Calculated properties

Calculations on Fe2GaVO6 in R3 with HSE06 hybrid DFT yield a mean atomic volume of 10.0 Å^3/atom.
Calculations on AgSi2Te4 in P2/c (without spin polarization) with r²SCAN+rVV10 yield a D_calc of 5.13 g/cc and a cohesive energy of 3.33 eV atom⁻¹.
Calculations on NaNiPO4 in Fdd2 with HSE06 hybrid DFT yield a magnetic moment per atom of 0.00 Bohr magnetons per atom.
Calculations on BaSiB2O6 in R-3 with a learned potential, on a structure that the potential relaxed and DFT didn't yield a volume of the MLFF-optimized structure without DFT optimization of 10.86 Å^3/atom, an E_f (MLIP energy and geometry, not DFT-relaxed) of -3.017 eV atom⁻¹ and a machine-learned force field energy above the hull of competing phases (MLFF-optimised geometry, not optimised by DFT) of 108 meV per atom.
Calculations on Ge2TaO6 in P21/c with r2SCAN meta-GGA yield a magnetic moment per atom of 0.00 Bohr magnetons per atom.
Calculations on SrNi4BeSi3 in Cmcm with r2SCAN meta-GGA yield a bulk modulus B of 133 GPa.
Calculations on Zr6ZnO in P-1 with r2SCAN meta-GGA yield a theoretical band gap of 0.00 eV.
Calculations on Be2V(PO4)2 in P-3c1 with r²SCANh yield an energy gap at the r²SCANh level of 4.52 eV and a minimum direct gap minus fundamental gap from r2SCANh of 0.03 eV.
Calculations on ZrC2N4 in Pca21 with r²SCAN+rVV10 yield a mean atomic volume of 9.5 Å^3/atom.
With r²SCAN0, we obtain for Li3AlF6 in Pm-3n a theoretical band gap of 10.99 eV.
With r²SCANh, we obtain for Cs9In5Si7O26 in R3 a theoretical band gap of 3.24 eV.
Calculations on Hf2MnCo in Fm-3m with r2SCAN meta-GGA yield a D_calc of 12.58 g/cc, an energy relative to the most stable decomposition products of 85 meV per atom, a cohesive energy of 5.36 eV atom⁻¹ and a DOS at E_F of 0.35 per eV per atom.
Calculations on In2HfGeTe6 in P3 with r²SCAN+rVV10 yield a D_calc of 6.41 g/cc, an energy relative to the most stable decomposition products of 23 meV per atom and a cohesive energy of 3.61 eV atom⁻¹.
With r²SCAN+rVV10, we obtain for Cs10Rb2TiPb5Sn3S4 in P21/m a rigidity modulus of 5 GPa and a Young modulus of 13 GPa.
With r²SCAN+U, we obtain for Zn11Ga2O14 in R3m (no spin) a D_calc of 5.79 g/cc.
Calculations on TiVBe4 in F-43m with r2SCAN meta-GGA yield a ΔE_f of -0.27 eV atom⁻¹.
With r²SCAN+rVV10, we obtain for the (11-28) surface of SnS2 in P63/mmc (remark: perhaps lowered by a distortion) an E_surf of 0.28 J/m2.
With G₀W₀@HSE06, we obtain for Sc2Ge2NF13 in P-1 (start: HSE06) a smallest direct quasiparticle gap from G0W0 on top of HSE06 of 5.45 eV and a minimum direct gap minus fundamental gap (G0W0 on HSE06) of 0.02 eV.
With r²SCAN+rVV10, we obtain for the (110) surface of TiMnRuGa in F-43m an E_vac − E_F of 4.62 eV.
With r²SCAN+U, we obtain for Fe2InO4 in Cm a site magnetic moment (max.) of 3.82 μB, a μ_0M of 0.32 T and a magnetic energy difference ΔE = E_other − E_FM (lowest-energy other order) of -115 meV per magnetic atom.
With r²SCAN+DMFT at 600 K with a fixed double counting, paramagnetic, we obtain for LaCoSi in P4/nmm (double counting: fixed, bands: r2scan, kelvin: 600) a theoretical paramagnetic-phase band gap from dynamical mean-field theory of 0.0 eV and a largest instantaneous local magnetic moment along one axis from DMFT of 1.38 μB.
Calculations on Sr8ScAl3Ru4O24 in Pm-3m with r²SCAN+U yield a site magnetic moment (max.) of 1.57 μB, a μ_0M of 0.00 T and a magnetic energy difference ΔE = E_other − E_FM (lowest-energy other order) of -60 meV per magnetic atom.
With r2SCAN meta-GGA, we obtain for the (116) surface of WTc2O7 in I-4m2 (remark: perhaps lowered by a distortion) an E_surf of 0.83 J/m2.
With r²SCAN+rVV10, we obtain for AlAsO4(11-20) surface in P-62c an E_surf of 0.10 J/m2.